Simulation summary

With r²SCAN ΔSCF on HSE06 geometries, we obtain for an As atom (bonded to 1 As at 2.52 Å and 2 Ga at 2.52 to 2.55 Å; 1.5 Å from the defect's centre; 0.8 Å into the GaAs from the interface) at an As dangling bond (backed by two Ga) with added Cl (charge 0; 0.5 Å into the GaAs from the interface) in a stack of Al2O3 on As-terminated GaAs(001) (remark: atoms' shifts narrowly missed their lab check; one small model of the interface; the passivant doesn't stay bonded at the defect; the defect has rebonded away from its first site) an E_B(As 3d) − ⟨E_B⟩(As 3d inside defect-free GaAs) of 0.22 eV. Calculations on Se_As in zinc-blende AlAs (F-43m) (charge +1, atom: As with 4 Al at 2.44 to 2.47 Å, 4.0 Å from the defect) with HSE06 ΔSCF on r²SCAN geometries (remark: such values missed their lab check; one k-point can split like atoms by about 0.3 eV) yield an As 3d binding energy shift with respect to the pristine bulk of 0.36 eV. Calculations on As on C's site next to Be on C's site in C (Fd-3m) (charge -1, atom: As with 3 C at 1.79 Å and 1 Be at 1.81 Å, part of the defect) with HSE06 ΔSCF on r²SCAN geometries (remark: such values missed their lab check; one k-point can split like atoms by about 0.3 eV) yield an As 3d core-level shift with respect to As_C in the +1 charge state of -3.62 eV. Calculations on the Sn_Ga–H_i center in cubic GaAs (charge 0, atom: As with 3 Ga at 2.45 Å and 1 Sn at 2.83 Å, 2.8 Å from the defect) with PBEsol ΔSCF on r²SCAN geometries (remark: such values missed their lab check; one k-point can split like atoms by about 0.3 eV) yield an As 3d binding energy shift with respect to the pristine bulk of -0.22 eV. With r²SCAN ΔSCF, we obtain for Si on In's site next to a vacancy of Ga in CuAu-I ordered InGaAs2 (P-4m2) (In and Ga in alternate (001) planes (the real alloy is mostly random), charge -2, atom: As with 1 Si at 2.36 Å, 1 Ga at 2.49 Å and 1 In at 2.63 Å, 2.4 Å from the defect) (remark: such values missed their lab check; one k-point can split like atoms by about 0.3 eV) an As 3d binding energy shift with respect to the pristine bulk of -0.56 eV, an As 3d BE shift due to initial-state effects, relative to the perfect lattice of -0.60 eV and a ΔE_B(As 3d) due to final-state effects (vs. the pristine host) of 0.04 eV. Calculations on an As atom (bonded to 1 Si at 2.42 Å and 3 In at 2.67 to 2.74 Å; bonded to the added Si; 1.9 Å into the InAs from the interface) at an In dangling bond (backed by two As and one O) with Si in place of the In (charge +1; spin moment 1 μB; 0.1 Å into the InAs from the interface) in a stack of In-terminated InAs(001)/HfO2 heterostructure with HSE06 ΔSCF (remark: atoms' shifts narrowly missed their lab check; one small model of the interface; the mean of any spin-split line) yield an E_B(As 3d) − ⟨E_B⟩(As 3d inside defect-free InAs) of 0.40 eV. Calculations on the As_N–Li_i center in hexagonal GaN (charge +1, atom: As with 4 Ga at 2.26 to 2.28 Å and 1 Li at 2.56 Å, part of the defect) with r²SCAN ΔSCF (remark: such values missed their lab check) yield an As 3d core-level shift with respect to As_Ga in the +2 charge state of -4.57 eV, an initial-state contribution to the As 3d core-level shift relative to substitutional As on the Ga site in charge state +2 of -4.64 eV and a final-state contribution to the As 3d core-level shift relative to As on the Ga site in charge state +2 of 0.07 eV.